DFT results

According to LAK on r2SCAN geometries, an In atom (bonded to 5 O; 3.73 Å from the defect) at interstitial H (charge -1; as H on metal; nearest metals Zn at 1.6 Å, In at 2.0 Å, Zn at 3.2 Å, Zn at 3.3 Å and In at 3.7 Å) in amorphous InGaZnO4 with a low mass density of 5.53 g cm⁻³ (remark: such values missed their lab check, which had only other elements; a learned potential made the glass; usually not the lowest form at this charge) has a C_Q(¹¹⁵In) of 168 MHz.